DFT results

Task: estimate the PBEsol result for Cd₂HgSe₄Zn [Ima2].
Answer: total energy with respect to the Amm2-ordered phase -1.412 meV per atom

Task: estimate the optB88-vdW result for C₄CrMo₂W [Imm2] (Imm2-ordered, unlike-pair fraction 67%) (remark: doubtful: it includes the strain energy of another functional's geometry).
Answer: total energy with respect to the Amm2-ordered phase -0.495 meV per atom

Q: What does LDA give for BaSrCu3O5 [C2/m] (C2/m order with 80% unlike pairs) (remark: doubtful: it includes the strain energy of another functional's geometry)?
A: The total energy with respect to the Amm2-ordered phase is -2.755 meV per atom.

Q: What does HSE12s give for Rb2K2Zn2SiGe [Cm] (Cm order with 67% unlike pairs) (remark: doubtful: it includes the strain energy of another functional's geometry)?
A: The total energy with respect to the Amm2-ordered phase is 0.415 meV per atom.

Q: What does PBEsol give for BaO₆SrZr₂ [P4/mmm] (remark: doubtful: the cells may differ in a second way, such as a distortion that only some of them made, so their differences needn't come from the stated change)?
A: The total energy with respect to the Amm2-ordered phase is 1.869 meV per atom.

Q: What does HSE06 give for GeSi₅Sn₂ [Imm2]?
A: The total energy with respect to the Amm2-ordered phase is 11.80 meV per atom.

Task: estimate the r²SCAN result for GeSe₃Sn₃Te [Immm] (remark: doubtful: the cells may differ in a second way, such as a distortion that only some of them made, so their differences needn't come from the stated change).
Answer: total energy with respect to the Amm2-ordered phase 8.873 meV per atom

Task: estimate the r²SCAN result for AsPtSbSr [P2₁/m] (remark: doubtful: it includes the strain energy of another functional's geometry).
Answer: total energy with respect to the Amm2-ordered phase 1.525 meV per atom

Task: estimate the SevenNet-l3i5 (machine-learned potential) result for PbPt₃SbZn [Cm].
Answer: total energy with respect to the Amm2-ordered phase -10.69 meV per atom

Task: estimate the HSE06 result for AuCuMg₃Y₂ [C2] (C2 ordering) (remark: doubtful: it includes the strain energy of another functional's geometry).
Answer: total energy with respect to the Amm2-ordered phase 6.293 meV per atom

Task: estimate the AM05 result for Al₃N₄Sc [P4̄3m] (remark: doubtful: it includes the strain energy of another functional's geometry).
Answer: total energy with respect to the Amm2-ordered phase -5.825 meV per atom

Task: estimate the HSE06 result for CaMgSe₄Zn₂ [P1].
Answer: total energy with respect to the Amm2-ordered phase -3.608 meV per atom

Task: estimate the PBEsol+D3(BJ) result for Al₃As₂GaP₂ [C2] (remark: doubtful: it includes the strain energy of another functional's geometry).
Answer: total energy with respect to the Amm2-ordered phase 0.084 meV per atom

Q: What does rev-vdW-DF2 give for PbSnTe₂ [P1]?
A: The total energy with respect to the Amm2-ordered phase is 0.050 meV per atom.

Task: estimate the PET-OMat-S (machine-learned potential) result for Mn2Ga2AlIn [Pmm2] (Pmm2 order with 0% unlike pairs).
Answer: total energy with respect to the Amm2-ordered phase -3.489 meV per atom

Task: estimate the GAM result for TaWRh4Ni2 [P1] (remark: doubtful: it includes the strain energy of another functional's geometry).
Answer: total energy with respect to the Amm2-ordered phase 4.156 meV per atom

Q: What does HSE06 give for Cd₂Hg₂SeTe₃ [Cm] (remark: doubtful: it includes the strain energy of another functional's geometry)?
A: The total energy with respect to the Amm2-ordered phase is -0.014 meV per atom.

Task: estimate the HSE06 result for As₂GaIn₃P₂ [Cmm2].
Answer: total energy with respect to the Amm2-ordered phase -7.003 meV per atom

Task: estimate the rSCAN result for Mg6SiGe3 [Immm] (remark: doubtful: it includes the strain energy of another functional's geometry).
Answer: total energy with respect to the Amm2-ordered phase -1.424 meV per atom

Q: What does HSE06 give for GeNb₂Si₂TaTi₃ [Cm] (remark: doubtful: it includes the strain energy of another functional's geometry)?
A: The total energy with respect to the Amm2-ordered phase is -0.061 meV per atom.

Task: estimate the r2SCAN+SOC result for GeNb₄Si₃W₂ [Immm] (remark: doubtful: it includes the strain energy of another functional's geometry).
Answer: total energy with respect to the Amm2-ordered phase -0.763 meV per atom

Q: What does r²SCAN give for GaN₃Sc₂ [Cmcm] (Cmcm-ordered, unlike-pair fraction 22%)?
A: The total energy with respect to the Amm2-ordered phase is -27.53 meV per atom.

Q: What does GAM give for CdHg₃S₂SeTe [Imm2] (Imm2-ordered, unlike-pair fraction 100%) (remark: doubtful: it includes the strain energy of another functional's geometry)?
A: The total energy with respect to the Amm2-ordered phase is -8.152 meV per atom.

Task: estimate the sX-LDA result for BGa₂InP₄ [Pm] (remark: doubtful: it includes the strain energy of another functional's geometry).
Answer: total energy with respect to the Amm2-ordered phase -22.77 meV per atom

Task: estimate the r²SCAN result for Co₄Ir₂TaV₃ [Pmn2₁] (remark: doubtful: the cells may differ in a second way, such as a distortion that only some of them made, so their differences needn't come from the stated change).
Answer: total energy with respect to the Amm2-ordered phase -14.03 meV per atom

Task: estimate the r2SCAN-L result for Mg2ZnAl [P21/m] (P21/m order with 100% unlike pairs) (remark: doubtful: it includes the strain energy of another functional's geometry).
Answer: total energy with respect to the Amm2-ordered phase 4.063 meV per atom

Task: estimate the PBEsol result for B₂GaInP₄ [C2] (C2 ordering).
Answer: total energy with respect to the Amm2-ordered phase -9.614 meV per atom

Q: What does r2SCAN-L give for Ba₂GeMg₆Si₂ [Imm2] (remark: doubtful: it includes the strain energy of another functional's geometry)?
A: The total energy with respect to the Amm2-ordered phase is 0.230 meV per atom.